DFT results

When the reaction in water in which H₂O₂, acting with NH₃, oxidizes the Si–Ge bond of Si(OH)₃-GeH₃ (a molecular model of SiGe) (3 extra explicit H2O, preassociated etchant at 1 mol/L, multistep oxidation) is calculated with PBE0-D3(BJ)/SMD//B3LYP-D4 (remark: this method missed its lab check), the Gibbs free energy of the reactant complex relative to the separated reactants at 25 °C is 13.4 kJ mol⁻¹, the Gibbs energy of activation Δ‡G for TS1 measured from the isolated reactants (formation of the Si-O bond, 25 °C) is 53.7 kJ mol⁻¹, the relative Gibbs energy of the intermediate adduct (25 °C, separated reactants taken as zero) is 38.0 kJ mol⁻¹, the G(TS2) − G(separated reactants) at 25 °C (TS2: Ge–O formation, Si–Ge and O–O cleavage, H transfer) is 46.7 kJ mol⁻¹ and the free energy of the product complex with respect to the isolated reactants at 25 °C is -432.3 kJ mol⁻¹. We ran HSE06-D3(BJ)//r2SCAN+rVV10 on the etch step (*Ge)GeF3 + HF(g) → *GeH + GeF4(g) (HF breaking the last Ge-Ge back bond; once the site has reacted with 2 F2) on (110)-oriented germanium in which every top surface atom carries one F atom (periodic slab with a lateral area of 1.36 nm²) (remark: r2SCAN+rVV10 missed its lab check on barriers; may include the relief of strain in an etched pit; other bonds change too) and found that its Ea,rev (from adsorbed products) is 2.61 eV. We ran r2SCAN + T-matrix and Boltzmann transport on Sb incorporated on the Ga sublattice (SbGa) in hexagonal gallium(III) nitride (orientation-averaged, 1E20 defects/cm3, defect charge +1 e, 1 unpaired e⁻, free-carrier scattering not included) (remark: this method missed its lab check on dopants that give free carriers; the defect's scattering is probably a little low; leaves out scattering by the defect's spin or reorientation) and found that its 200 K lattice thermal conductivity is 77.3 W/(m·K), its 400 K lattice thermal conductivity is 58.8 W/(m·K) and its 600 K lattice thermal conductivity is 46.8 W/(m·K). We ran harmonic transition-state theory on optB88-vdW//rev-vdW-DF2 on AlH₃I* → AlH₃* + I* on the Al-terminated D0₂₃ ZrAl₃(110) surface (remark: the same calculation in rev-vdW-DF2 missed its lab check on barriers) and found that its base-10 logarithm of the forward reaction rate constant in s⁻¹ at 200 °C is 11.6, its base-10 logarithm of the forward reaction rate constant in s⁻¹ at 300 °C is 11.7, its base-10 logarithm of the forward reaction rate constant in s⁻¹ at 400 °C is 11.8 and its base-10 logarithm of the per-site reverse rate constant in s⁻¹ at 300 °C and unit coverages is 8.4. When an O atom (bonded to 2 Ga and 1 Zn; 2.85 Å from the defect) at an O vacancy holding one H (charge -1; as H on metal; the missing O was bonded to 2 Ga and 1 Zn; nearest metals Ga at 1.9 Å, Zn at 2.1 Å, Ga at 2.6 Å, Zn at 3.0 Å and Zn at 3.1 Å) in amorphous gallium zinc oxide with an atomic Ga:Zn ratio of 1:1 is calculated with HSE06 on r2SCAN geometries (remark: such values missed their lab check; a learned potential made the glass; metals trap two of the electrons), the ¹⁷O QCC (C_Q) is 4.70 MHz. We ran RPBE on interstitial N at the (112)[1-10] symmetric tilt grain boundary in θ-CuAl2 (1.21 solute atoms per nm²) (remark: not checked against measurements; may include another fault beside the boundary; a lower structure may exist) and found that its segregation energy from the same sort of site in bulk CuAl₂ (negative if bound) at the most stable site is -0.13 eV. When one impact of a neutral 5 eV Cl atom on amorphous SiO2 with 1.4 free OH per nm² (incident along the normal, on a line that passes 0.34 Å from O 0.6 Å below the top and 1.46 Å from Si 1.2 Å below the top, slab at 0 K, depths below the host's highest atom, negative above it) is calculated with r2SCAN molecular dynamics (remark: the total energy wasn't well conserved; one trajectory, not a mean; a learned potential made the glass), the kinetic energy of the projectile at t = 112.1 fs is 0.32 eV, the kinetic energy of the projectile at t = 152.6 fs is 0.26 eV, the kinetic energy of the projectile at t = 193.1 fs is 0.18 eV and the kinetic energy of the projectile at t = 233.6 fs is 0.13 eV. We ran B3LYP-D4/C-PCM on the TS2 structure on the Al–N cleavage pathway of Al(NH₂)₂(NH₃)-NHAl(NH₂)₂(NH₃) (a molecular model of AlN) reacting with HF in water (3 further explicit waters, etchant at 1 mol/L, a path on which the metal first binds the new group; at this point: Al-N breaks) and found that its aluminum–nitrogen separation along the bond to the leaving group is 2.819 Å and its unsigned wavenumber of the imaginary mode is 177 1/cm.